compound & symmetry & system & method & remark & total magnetic moment per atom [Bohr magnetons per atom] \\
\hline
Cd2Mn3SSe4 & R3m & - & DFT (r2SCAN) & not the ground state & 1.50 \\
PdTe4Ti & P-3m1 & constrained to the PtPdTe4 lattice & hybrid DFT (HSE06) & - & 0.07 \\
Co6Ga4MnV & C2/m & - & PBEsol+SOC & - & 0.52 \\
Al2Mg2MnRu & Cmmm & - & PBEsol+SOC & - & 0.44 \\
F6MnTl & R-3 & constrained to the TlCoF6 lattice & rMS-RPBEl & doubtful: the result may owe much to the strain of another method's geometry & 0.25 \\
Fe3N2 & I4/mmm & under uniaxial strain of +1.5% in the [100] direction, other dimensions fixed & DFT-PBEsol & not the ground state & 0.00 \\
GdScO3 & Pnma & +3% uniaxial strain along [100] & B1WC & - & 1.40 \\
Cu2NbTi3 & P4/mmm & constrained to the Ti3NbPd2 lattice & WC & - & 0.16 \\
Cl2F2KMn & P4/mmm & - & r2SCAN+rVV10 & - & 0.67 \\
Mn4TaTi & F-43m & - & AM05 & - & 0.32 \\
Au2MnGeS4 & I-4 & on the lattice of Ag2MnGeS4 & DFT (r2SCAN) & - & 0.00 \\
AlCoHfRu & F-43m & constrained to the HfRuIrAl lattice & DFT (r2SCAN) & - & 0.00 \\
CoNi2Pt & P4/mmm & - & optB88-vdW & - & 0.90 \\
BiIrO6Sr2 & P-1 & - & DFT (r2SCAN) & not the ground state; doubtful & 0.20 \\
NiSnO3 & R-3 & -2.25% uniaxial strain along [11-20], other dimensions held & DFT-PBEsol & - & 0.40 \\
CaMn2Si2N & I4/mmm & - & DFT (r2SCAN) & not the ground state & 0.78 \\